Calculated properties

hybrid DFT (HSE06) predicts that monoclinic CuZn₂Au₃Si₂Te₈ (P2, #3) has a calculated bandgap of 2.39 eV.